DFT results

1. rhombohedral PbSnI6 (lead tin iodide) (No. 146), free-standing 2D crystal, 2 layers: PBE+D3 calculated smallest direct gap 0.645 eV
2. mercuric telluride, slab cut parallel to the (110) plane, about 7 Å thick: r²SCAN calculated smallest direct gap 0.964 eV